We ran r2SCAN on a (211) slab of V5Ti [P-1, triclinic] and found that its E_surf is 2.20 J m⁻².
We ran r2SCAN on Sc4Al2O9 [P21/c] and found that its mean atomic volume is 11.5 Å³/atom.